{"formula": "ScMgGa2", "sg": "P4/mmm", "xc": "RPBE", "DFT-RPBE adsorption energy E_ads of H [eV]": -0.16}
{"formula": "Zr₆NiAl₂ (112̄0)", "sg": "P6̄2m, #189", "xc": "RPBE", "DFT-RPBE adsorption energy E_ads of H [eV]": -1.10}